the reactant complex of the gas-phase protolysis HfCl4 + HCOOH → Hf(HCOO)Cl3 + HCl, singlet | ωB97M-V//ωB97X-D3(BJ) (remark: not checked against measurements) | ΔH_298 with respect to the isolated reactants: -77.6 kJ mol⁻¹
pre-reactive complex for the protonolysis reaction IrF₆ + CH₃OH → Ir(CH₃O)F₅ + HF in the gas phase, S = 3/2 | PBE0-D3(BJ)//ωB97X-D3(BJ) (remark: not checked against measurements; strong spin-orbit coupling is left out) | ΔH_298 with respect to the isolated reactants: -8.4 kJ mol⁻¹
product complex of the gas-phase ligand exchange Al(CH3CH(CH3)O)(CH3)2 + SiH2Cl2 → Al(CH3)2Cl + SiH2ClOCH(CH3)2, S = 0 | r²SCAN-D4//ωB97X-D3(BJ) (remark: not checked against measurements) | ΔH_298 with respect to the isolated reactants: -119.5 kJ mol⁻¹
reactant-complex minimum on the gas-phase potential energy surface for the silylation CuCl + Si₂H₆ → Cu(SiH₃) + SiH₃Cl, S = 0 | PW6B95-D3(BJ)//ωB97X-D3(BJ) (remark: not checked against measurements) | ΔH_298 with respect to the isolated reactants: -106.4 kJ mol⁻¹
intermediate of the gas-phase ligand exchange Mo(N(CH3)2)4 + SiH2Cl2 → Mo(N(CH3)2)3Cl + SiH2ClN(CH3)2, on the singlet surface but off the reaction path, with the old bonds as well as the new | ωB97M-V//ωB97X-D3(BJ) (remark: not checked against measurements) | ΔH_298 with respect to the isolated reactants: -27.7 kJ mol⁻¹
product complex of the gas-phase reaction Si(OCH3)3(CH2CH2CH3) + Si(OH)2(OSiH3)2 → Si(OCH3)2(CH2CH2CH3)(OSi(OH)(OSiH3)2) + CH3OH, singlet; second reactant: a molecular model of a geminal silanol; surface modeled: silica | PW6B95-D3(BJ)//ωB97X-D3(BJ) (remark: not checked against measurements) | ΔH_298 with respect to the isolated reactants: -73.9 kJ mol⁻¹
the reactant complex of the gas-phase reaction MoOF4 + HOSiH2OSiH2OH → MoO(OSiH2OSiH2OH)F3 + HF, singlet; second reactant: a molecular model of a pair of neighbouring silanols; surface modeled: silica | PW6B95-D3(BJ)//ωB97X-D3(BJ) (remark: not checked against measurements) | ΔH_298 with respect to the isolated reactants: -76.6 kJ mol⁻¹
the product complex of the gas-phase ligand exchange MoOCl4 + Al(CH3)3 → MoO(CH3)Cl3 + Al(CH3)2Cl, singlet | PW6B95-D3(BJ)//ωB97X-D3(BJ) (remark: not checked against measurements) | ΔH_298 with respect to the isolated reactants: -163.9 kJ mol⁻¹
the product complex of the gas-phase abstraction WOCl4 + SiH3 → WOCl3 + SiH3Cl, doublet | PW6B95-D3(BJ)//ωB97X-D3(BJ) (remark: not checked against measurements; strong spin-orbit coupling is left out) | ΔH_298 with respect to the isolated reactants: -204.8 kJ mol⁻¹
product complex of the gas-phase ligand exchange Ru(Me-amd)2(CO)2 + BH3 → RuH(Me-amd)(CO)2 + BH2N(C(CH3)(NCH3))(CH3), singlet; Me-amd: N,N'-dimethylacetamidinate | PBE0-D3(BJ)//ωB97X-D3(BJ) (remark: not checked against measurements) | ΔH_298 with respect to the isolated reactants: -315.8 kJ mol⁻¹
pre-abstraction complex for RhCl(CO)₂ + H → Rh(CO)₂ + HCl (gas phase), total electron spin 1/2 | ωB97M-V//ωB97X-D3(BJ) (remark: not checked against measurements) | ΔH_298 with respect to the isolated reactants: -179.8 kJ mol⁻¹
product complex of the gas-phase protolysis Co(tmeda)Cl2 + HI → Co(tmeda)ClI + HCl, quartet; tmeda: tetramethylethylenediamine | PBE0-D3(BJ)//ωB97X-D3(BJ) (remark: not checked against measurements) | ΔH_298 with respect to the isolated reactants: -54.3 kJ mol⁻¹